r²SCAN+rVV10//rev-vdW-DF2 gives Si2H6 adsorbed on Ru(0001) precovered with 1.3 hfac per nm² (1.59 nm² cell, hfac: hexafluoroacetylacetonate) (remark: the same calculation in rev-vdW-DF2 missed its lab check on clean surfaces; an adsorbed state may be short-lived; only a state on top of the layer, and a chemisorbed one may have been missed; it may split as it lands) a chemisorption or physisorption energy (negative if bound) of -0.36 eV. optB88-vdW//rev-vdW-DF2 gives Si<sub>2</sub>H<sub>6</sub> on Mo(110) in the presence of preadsorbed acac (2.3 ligands/nm²) (1.75 nm² cell, acac: acetylacetonate) (remark: the same calculation in rev-vdW-DF2 missed its lab check on clean surfaces; it may split as it lands; the layer has a lower arrangement that the search missed) a chemisorption or physisorption energy (negative if bound) of -1.34 eV.